LAK ΔSCF on r2SCAN geometries gives a Ga atom (neighbours O at 1.81, 1.85 and 1.88 Å; H at 1.60 Å; nearest metal Ga at 2.90 Å; 1.6 Å from the defect) at an O vacancy holding one H (charge +1; as H on metal; the missing O was bonded to 1 In, 2 Ga and 1 Zn; nearest metals Ga at 1.8 Å, Zn at 2.1 Å, In at 2.3 Å, Ga at 2.3 Å and Ga at 3.4 Å) in amorphous form of InGaZnO4 (remark: not checked against measurements; a learned potential made the glass; without the cell's charged background, about 0.2 eV higher per unit of positive charge) a core-level Ga 2p binding-energy shift (relative to its element's mean in the defect-free film) of -0.21 eV.